Computed values

LAK on r²SCAN geometries run on a-InGaZnO (In:Ga:Zn = 2:1:2), O atom (bonded to 2 In and 1 Ga; 2.71 Å from the defect) at interstitial H (charge -1; as a hydroxyl; nearest metals Zn at 2.4 Å, In at 2.5 Å, Zn at 2.6 Å, Zn at 3.0 Å and In at 3.0 Å) (remark: such values missed their lab check; a learned potential made the glass; it may ionize in a larger cell; metals trap two of the electrons, and in HSE06 such forms are almost never as stable as charge +1; includes a lasting rearrangement of the glass) finished: quadrupole coupling C_Q of ¹⁷O = 4.89 MHz
rev-vdW-DF2 run on AlH(CH3)* on Al–Sc-terminated Al3Sc(111) with 3.0 preadsorbed Cp groups per nm², 2.03 nm² cell (remark: this method missed its lab check on clean surfaces; the surface itself rearranges; may include a further rebuilding of the surface) finished: formation energy (against Al(s) and CH4(g)) = -0.19 eV
LDA on r²SCAN+rVV10 geometries run on freestanding (101)-oriented tetragonal Hf0.5Zr0.5O2 (P42/nmc) thin film with a thickness of 6 cation layers, indexed on a 3.6 × 3.6 × 5.2 Å cell, Hf and Zr in alternate planes, bare, doped with 1 Y for Hf and 1 interstitial H per 45 Å² cell, dopants in the second cation layer (remark: the same calculation in r2SCAN+rVV10 missed its lab check; the doped film is only metastable; the doped film is only metastable with the dopants in the middle) finished: segregation energy from the film's middle (negative if favorable) = -0.515 eV per Y
BEEF-vdW on rev-vdW-DF2 geometries run on bare La2O3(0001) in its hexagonal polymorph, ordered monolayer of the carboxylic acid C7H6O2 (R-COOH → RCOO* + H*, R = phenyl, H* on a surface anion), 2.99 molecules per nm², 2 per cell (remark: this kind of calculation missed its lab check; such changes were mostly too negative; includes a rearrangement of the surface) finished: change in work function on coating (the step in the vacuum level, with no band bending) = -0.89 eV
BEEF-vdW on rescaled rev-vdW-DF2 geometries run on single Zr dopant replacing a host atom 4.6 Å under the Mo(100) surface (remark: the same calculation in rev-vdW-DF2 missed its lab check on pure metals) finished: substitution energy (Zr taken from solid Zr, Mo returned to solid Mo) = 0.17 eV
DLPNO-CCSD(T)/CBS//B3LYP-D4 plus ωB97M-V/SMD solvation run on OH⁻-induced rupture of the Si–F bond of Si(OH)3-F in aqueous media, 4 further explicit waters, etchant at 1 mol/L, an alternative to the lowest path found, associative path (remark: this method missed its lab check) finished: Gibbs energy barrier at 25 °C (largest rise from the reactants or any minimum reached first) = 57.8 kJ/mol
HISS run on beta-Ga2O3 in #12, vanadium-on-Ga substitution, on the Ga site with 6 O neighbours at a mean 2.00 Å, net spin 1 μB at charge +1 and 2 μB at charge 0 (remark: such values missed their lab check) finished: emission width at 0 K (electron capture at charge +1) = 0.64 eV
r²SCAN+rVV10 run on tetragonal (P42/nmc) ZrO2 doped with Sr on 3.12% of the cation sites, with compensating vacancies on 1.56% and uncompensated vacancies on 3.12% of the O sites, stress-free, one quasi-random Zr31SrO61 cell finished: effective coordination number of Sr = 6.9, mean bond length of Sr = 2.447 Å, effective coordination number of Zr = 6.4, mean bond length of Zr = 2.151 Å, effective coordination number of O = 3.3, mean bond length of O = 2.154 Å
HSE06 on r²SCAN geometries run on GaN in #186, Ga-site Sc at a full basal ⟨a⟩ screw dislocation, Burgers vector 1/3⟨11-20⟩, line along ⟨11-20⟩, core structure: shuffle set, in the middle of a six-membered ring, one defect per 12.7 Å of line (remark: not checked against measurements) finished: most stable charge state (at the core, Fermi level at mid-gap) = 0.00 e, most stable charge state (in the bulk, Fermi level at mid-gap) = 0.00 e
RPBE run on diffusion of the pair of substitutional W and a vacancy on Al sites along the coincidence interface of Al3Sc(111) with O-terminated α-quartz SiO2(0001), matched at 3:4 surface cells, rotated by 30°, SiO2 strained by 1.7% and 1.7% (remark: the same calculation in r2SCAN missed its lab check; an idealized interface; the defect's lowest form includes an antisite, and might come apart; a lower structure may exist) finished: migration barrier (along [10-1]) = 3.77 eV, migration barrier (along [-12-1]) = 3.77 eV, migration barrier in the easiest direction minus the bulk's = 1.59 eV, migration barrier in the easiest direction minus the bulk's, plus the segregation energy = -0.80 eV
r²SCAN+rVV10 run on CO on S's site in free-standing monolayer 1T-SnS2 (remark: not checked against measurements) finished: formation energy when neutral (from graphite, O2 gas and α-S) = 0.87 eV
r²SCAN with HSE06 band edges run on YAl3N4 in #8, Li-on-Y substitution (LiY), an ordered alloy (remark: the host's gap may be too narrow; not converged with the cell's size) finished: transition level above valence band (+2/+1) = 0.46 eV, transition level below conduction band (+2/+1) = 3.25 eV, transition level above valence band (+1/0) = 1.18 eV, transition level below conduction band (+1/0) = 2.53 eV, transition level above valence band (0/-1) = 1.86 eV, transition level below conduction band (0/-1) = 1.85 eV